Calculations on Na2MgSn in #194 with r2SCAN yield a u_rms of Na along c at 298 K of 0.147 angstrom, an rms displacement of Na perpendicular to c at 298 K of 0.162 angstrom, a u_rms of Mg along c at 298 K of 0.164 angstrom, an rms displacement of Mg perpendicular to c at 298 K of 0.112 angstrom, a u_rms of Sn along c at 298 K of 0.123 angstrom and an rms displacement of Sn perpendicular to c at 298 K of 0.102 angstrom.
With r²SCAN+U, we obtain for LaCrTeO6 in #163 a u_rms of La along c at 298 K of 0.064 angstrom, an rms displacement of La perpendicular to c at 298 K of 0.083 angstrom, a u_rms of Cr along c at 298 K of 0.073 angstrom, an rms displacement of Cr perpendicular to c at 298 K of 0.060 angstrom, a u_rms of Te along c at 298 K of 0.065 angstrom and an rms displacement of Te perpendicular to c at 298 K of 0.056 angstrom.
Calculations on orthorhombic Sm2TiO5 with r2SCAN yield a root-mean-square displacement of samarium atoms along a at 298 K of 0.068 angstrom, a root mean square displacement (RMSD) of Sm along the crystallographic b axis at 298 K of 0.060 angstrom, a u_rms of Sm along c at 298 K of 0.067 angstrom, a root-mean-square displacement of titanium atoms along a at 298 K of 0.060 angstrom, a root mean square displacement (RMSD) of Ti along the crystallographic b axis at 298 K of 0.063 angstrom and a u_rms of Ti along c at 298 K of 0.061 angstrom.
Calculations on Rb2O2H2SeCl4 in Cmc21 with r2SCAN yield a root-mean-square displacement of chlorine atoms along a at 298 K of 0.172 angstrom, a root mean square displacement (RMSD) of Cl along the crystallographic b axis at 298 K of 0.166 angstrom and a u_rms of Cl along c at 298 K of 0.191 angstrom.
With r²SCAN+U, we obtain for V2Si4O11 in #2 a root-mean-square displacement of oxygen atoms along a at 298 K of 0.092 angstrom, a root mean square displacement (RMSD) of O along the crystallographic b axis at 298 K of 0.091 angstrom and a u_rms of O along c at 298 K of 0.090 angstrom.
Calculations on K6Si2O7 in #14 with r2SCAN yield a root-mean-square displacement of oxygen atoms along a at 298 K of 0.133 angstrom, a root mean square displacement (RMSD) of O along the crystallographic b axis at 298 K of 0.121 angstrom and a u_rms of O along c at 298 K of 0.137 angstrom.
Calculations on CaNbSbO6 in #163 with r2SCAN yield a u_rms of Ca along c at 298 K of 0.081 angstrom, an rms displacement of Ca perpendicular to c at 298 K of 0.096 angstrom, a u_rms of Nb along c at 298 K of 0.107 angstrom, an rms displacement of Nb perpendicular to c at 298 K of 0.068 angstrom, a u_rms of Sb along c at 298 K of 0.081 angstrom and an rms displacement of Sb perpendicular to c at 298 K of 0.066 angstrom.
Calculations on InGeO3 in #162 with r2SCAN yield a u_rms of In along c at 298 K of 0.094 angstrom, an rms displacement of In perpendicular to c at 298 K of 0.064 angstrom, a u_rms of Ge along c at 298 K of 0.064 angstrom, an rms displacement of Ge perpendicular to c at 298 K of 0.067 angstrom, a u_rms of O along c at 298 K of 0.095 angstrom and an rms displacement of O perpendicular to c at 298 K of 0.078 angstrom.
Calculations on CuMg(SO4)2 in #14 with r2SCAN yield a root-mean-square displacement of sulfur atoms along a at 298 K of 0.074 angstrom, a root mean square displacement (RMSD) of S along the crystallographic b axis at 298 K of 0.069 angstrom, a u_rms of S along c at 298 K of 0.071 angstrom, a root-mean-square displacement of oxygen atoms along a at 298 K of 0.101 angstrom, a root mean square displacement (RMSD) of O along the crystallographic b axis at 298 K of 0.098 angstrom and a u_rms of O along c at 298 K of 0.093 angstrom.
With r²SCAN+U, we obtain for VO(SeO3) (vanadyl selenite) in #14 a root-mean-square displacement of vanadium atoms along a at 298 K of 0.099 angstrom, a root mean square displacement (RMSD) of V along the crystallographic b axis at 298 K of 0.069 angstrom, a u_rms of V along c at 298 K of 0.069 angstrom, a root-mean-square displacement of selenium atoms along a at 298 K of 0.089 angstrom, a root mean square displacement (RMSD) of Se along the crystallographic b axis at 298 K of 0.077 angstrom and a u_rms of Se along c at 298 K of 0.078 angstrom.
Calculations on MgCdGe2P4 in #82 with r2SCAN yield a u_rms of P along c at 298 K of 0.095 angstrom and an rms displacement of P perpendicular to c at 298 K of 0.089 angstrom.
With r2SCAN, we obtain for Tb3SbO7 in #63 a root-mean-square displacement of terbium atoms along a at 298 K of 0.094 angstrom, a root mean square displacement (RMSD) of Tb along the crystallographic b axis at 298 K of 0.066 angstrom, a u_rms of Tb along c at 298 K of 0.063 angstrom, a root-mean-square displacement of antimony atoms along a at 298 K of 0.053 angstrom, a root mean square displacement (RMSD) of Sb along the crystallographic b axis at 298 K of 0.049 angstrom and a u_rms of Sb along c at 298 K of 0.047 angstrom.
With r2SCAN, we obtain for fergusonite yttrium orthoniobate in #15 a root-mean-square displacement of oxygen atoms along a at 298 K of 0.084 angstrom, a root mean square displacement (RMSD) of O along the crystallographic b axis at 298 K of 0.081 angstrom and a u_rms of O along c at 298 K of 0.084 angstrom.
With r²SCAN+rVV10, we obtain for Cs2Li2ThTe4 in #12 a root-mean-square displacement of thorium atoms along a at 298 K of 0.099 angstrom, a root mean square displacement (RMSD) of Th along the crystallographic b axis at 298 K of 0.093 angstrom, a u_rms of Th along c at 298 K of 0.111 angstrom, a root-mean-square displacement of tellurium atoms along a at 298 K of 0.119 angstrom, a root mean square displacement (RMSD) of Te along the crystallographic b axis at 298 K of 0.116 angstrom and a u_rms of Te along c at 298 K of 0.126 angstrom.
Calculations on Ba3Te4O11 in #2 with r2SCAN yield a root-mean-square displacement of barium atoms along a at 298 K of 0.115 angstrom, a root mean square displacement (RMSD) of Ba along the crystallographic b axis at 298 K of 0.113 angstrom, a u_rms of Ba along c at 298 K of 0.112 angstrom, a root-mean-square displacement of tellurium atoms along a at 298 K of 0.116 angstrom, a root mean square displacement (RMSD) of Te along the crystallographic b axis at 298 K of 0.106 angstrom and a u_rms of Te along c at 298 K of 0.106 angstrom.
Calculations on Cu2Te2O5Cl2 in #81 with r2SCAN yield a u_rms of O along c at 298 K of 0.095 angstrom and an rms displacement of O perpendicular to c at 298 K of 0.133 angstrom.